formula & functional & remark & average electron effective mass [m_0] \\
\hline
amorphous In-Mg-Zn-O (In:Mg:Zn = 3:1:2) & TASK & a learned potential made the glass; not checked against measurements & 0.287 \\